Calculated properties

Within PW6B95-D3(BJ)//ωB97X-D3(BJ), an intermediate of the gas-phase ligand exchange TaHCl4 + BH3 → TaH2Cl3 + BH2Cl (singlet, with both the old and the new bonds) (remark: not checked against measurements) is found to have an enthalpy at 298 K relative to the separated reactants of -92.2 kJ/mol.
interstitial H in amorphous In-Ge oxide (In:Ge = 5:1) (mean over sites) was studied in HISS (remark: a learned potential made the glass; leaves out levels buried in the valence band, so may be too shallow), where its filled Kohn-Sham level of H relative to the conduction band minimum (charge -1) equals -2.54 eV.